HSE06 hybrid DFT gives interstitial hydrogen (H(i)) in C-type Y2O3 (charge 0, spin 1/2, about C3 symmetry, nucleus: Y with 6 O at 2.27 to 2.29 Å, 4.38 Å from the atom with the most spin, mean of 3 alike) (remark: this charge is never the stable one; the isotropic part lacks core polarization) an A_iso(⁸⁹Y) of -2.79 MHz and an A_dip(⁸⁹Y) (A∥ = A_iso + 2A_dip) of -0.43 MHz.